Calculated properties

Q: What does r2SCAN+rVV10 give for TaSnS2 [P6_3/mmc]?
A: The mass density is 7.28 g/cm³, the energy above the convex hull of competing phases is -19 meV per atom, the cohesive energy per atom is 5.46 eV atom⁻¹ and the N(E_F) is 0.24 per eV per atom.
Experimentally, it has a density of 7.31 g/cm³ (density from cell, neutron powder diffraction).

Task: estimate the DFT-r2SCAN result for OsAsP [Pmn2_1].
Answer: mass density 10.31 g/cm³, energy above the convex hull of competing phases 3 meV per atom and cohesive energy per atom 5.23 eV atom⁻¹

Task: estimate the r2SCAN+rVV10 result for CrO(OH) [Cmc21].
Answer: mass density 4.05 g/cm³, energy above the convex hull of competing phases 21 meV per atom and cohesive energy per atom 4.91 eV atom⁻¹
In experiments on CrO(OH) (bracewellite, Pnma), the density is 4.47 g/cm³ (single crystal).

Task: estimate the DFT-r2SCAN result for ScLiNa2H6 [R3].
Answer: mass density 1.45 g/cm³, energy above the convex hull of competing phases 120 meV per atom and cohesive energy per atom 2.51 eV atom⁻¹

Q: What does r2SCAN+rVV10 give for BeNaBO3 [Cc]?
A: The mass density is 2.07 g/cm³, the energy above the convex hull of competing phases is 152 meV per atom and the cohesive energy per atom is 5.82 eV atom⁻¹.

Task: estimate the DFT-r2SCAN result for IrRuZr2Sb2 [P-4m2].
Answer: mass density 9.44 g/cm³, energy above the convex hull of competing phases 35 meV per atom, cohesive energy per atom 5.86 eV atom⁻¹ and N(E_F) 0.94 per eV per atom

Q: What does DFT-PBE give for CdAu2Ba2Cs [P4/mmm]?
A: The mass density is 6.61 g/cm³, the energy above the convex hull of competing phases is 84 meV per atom, the cohesive energy per atom is 2.34 eV atom⁻¹ and the N(E_F) is 1.06 per eV per atom.

Task: estimate the DFT-r2SCAN result for LaSI [P21/c].
Answer: mass density 5.07 g/cm³, energy above the convex hull of competing phases 20 meV per atom and cohesive energy per atom 4.92 eV atom⁻¹
Experiment gives LaSI (orthorhombic, Pbca) a density of 5.18 g/cm³ (X-ray density).

Task: estimate the r2SCAN+rVV10 result for AuHgAgS2 [P2_1/m].
Answer: mass density 8.27 g/cm³, energy above the convex hull of competing phases 16 meV per atom and cohesive energy per atom 2.92 eV atom⁻¹

Q: What does DFT-r2SCAN give for BaC4O4 [P4/mcc]?
A: The mass density is 3.08 g/cm³ and the cohesive energy per atom is 6.08 eV atom⁻¹.

Q: What does DFT-r2SCAN give for YbNi4Si [Cmmm]?
A: The mass density is 9.17 g/cm³, the energy above the convex hull of competing phases is -44 meV per atom, the cohesive energy per atom is 4.73 eV atom⁻¹ and the N(E_F) is 1.30 per eV per atom.

Task: estimate the r2SCAN+rVV10 result for LuYTe3 [R-3].
Answer: mass density 6.27 g/cm³, energy above the convex hull of competing phases 47 meV per atom and cohesive energy per atom 4.86 eV atom⁻¹